Computed values

Formula & Case & Method & Remark & Ga 1s XPS binding energy shift (initial-state approximation) referenced to the mean of all Ga sites in the defect-free film [eV] & Initial-state contribution to the Ga 1s binding energy shift, referenced to the same atom with no defect present [eV] \\
\hline
melt-quenched amorphous InGaZnO₄ (quench rate 3 K/ps) & Ga atom (bonded to 4 O; to 5 O without the defect; 2.39 Å from the defect) at an O vacancy (charge 0; the missing O was bonded to 3 Ga; nearest metals Ga at 1.7 Å, Ga at 1.9 Å, Ga at 2.4 Å, Ga at 2.8 Å and Zn at 3.3 Å) & DFT-r2SCAN & not checked against measurements; a learned potential made the glass; with the core hole its sign may differ & 0.43 & 0.35 \\